Calculated properties

When the sodium molybdenum oxide Na3MoO4 [Pmn21, orthorhombic] is calculated with r²SCAN+U with the gap of HSE06, with independent particles, the imaginary refractive index k of the film at 365 nm is 0.09 and the refractive index n of the film at 365 nm is 1.87.

When Ca3Al2O6 (Pa-3) is measured, the formation enthalpy is -3587.8 kJ/mol (298.15 K). When Ca3Al2O6 [I4/mmm] is calculated with DFT-r2SCAN, the ΔE_f is -3.25 eV per atom.

We ran Ziman's formula (on r²SCAN's electron-phonon coupling, with PBEsol's spin-orbit correction) on YHf3N4 [Cmmm] (spin-orbit: if heavy) and found that its d ln ρ_e-ph/dT at T = 300 K (r2SCAN, SOC-corrected where applicable) is 0.421 % per K.

We ran DFT-r2SCAN on the (110) facet of iron gallium boride Fe6Ga2B [Fm-3m, cubic] and found that its work function φ is 4.39 eV.

We ran r²SCAN+U on the (11-1) facet of NiTeO4 [P21/c, monoclinic] and found that its γ_surf is 1.07 J m⁻².

When the magnesium mercury cadmium telluride MgHgCd2Te4 [I-42m, tetragonal] is calculated with AMSET without the carriers' screening of phonons (r²SCAN's bands fitted to HSE06's, with spin-orbit coupling), the μ_e (AMSET, 600 K) is 148 cm2/V·s, the (S²σ)_max (n-type, T = 600 K, AMSET) is 3.5 μW/(cm K²), the n-type Seebeck coefficient S (10¹⁹ cm⁻³, 600 K, AMSET) is -139 μV K⁻¹, the ZT at optimal n-type doping (T = 600 K, assumed κ_L) is 0.18, the electron mobility μ_e at 600 K along the second-highest-mobility axis (AMSET) is 146 cm2/V·s and the 1/τ_POP (electrons, pure crystal, 600 K) is 86.8 per ps.

When the cobalt nickel silicide CoNiSi4 [R-3m, rhombohedral] is calculated with DFT-r2SCAN, the cell volume per atom is 12.7 Å3/atom.

When the (010) surface of RhPdSn [Pnma] is calculated with DFT-r2SCAN, the work function φ is 4.68 eV.

In the lab, BaO (Fm-3m) shows a static permittivity of 34 (298 K). When B1 BaO is calculated with PBE0, the static dielectric constant ε_0 is 61.3.

We ran DFT-r2SCAN on 6H hexagonal perovskite Ba3SrTa2O9 and found that its bulk modulus B is 92 GPa.

When the (100) facet of rubidium aluminum fluoride Rb2AlF5 [P4/mmm, tetragonal] is calculated with DFT-r2SCAN, the VBM depth below vacuum is 5.92 eV.

When La4CoSn8 [Pmm2] is calculated with DFT-r2SCAN, the magnetic moment is 0.00 Bohr magnetons per atom.

We ran perturbation theory (r²SCAN) on the thallium cadmium tin telluride Tl2CdSnTe4 [I-42m, tetragonal] and found that its high-frequency dielectric constant used as input to AMSET is 11.7.

We ran HSE06 with independent particles on Cu2CdSnSeS3 [Cm, monoclinic] and found that its HSE06 high-frequency dielectric constant in the independent-particle approximation is 6.94 and its α_HSE06(248 nm) is 56.49 per μm.

When the Mn-Ir compound Mn8Ir [I4/mmm, tetragonal] is calculated with DFT-r2SCAN, the magnetic moment is 0.00 Bohr magnetons per atom.

We ran Boltzmann equation in PET-MAD, on a structure that the potential relaxed and DFT didn't on Zn3MoN4 [Pmn21] (temperature: 300, grain: 50) and found that its mean LTC at 300 K (phonon Boltzmann equation, machine-learned force field) is 38.09 W/mK, its MLIP-BTE lattice thermal conductivity κ_L in the best-conducting direction at 300 K is 39.92 W/mK, its LTC in the most thermally resistive direction at 300 K from the phonon Boltzmann equation with MLIP force constants is 36.85 W/mK, its ratio of κ_L along the most conductive direction to that along the least conductive at 300 K (Boltzmann transport, ML interatomic potential) is 1.08, its average isotopically pure lattice thermal conductivity at 300 K (BTE, machine-learning potential) is 42.09 W/mK and its mode-averaged relative phonon linewidth ⟨Γ/ω⟩ (MLFF + BTE, 300 K) is 0.99 %.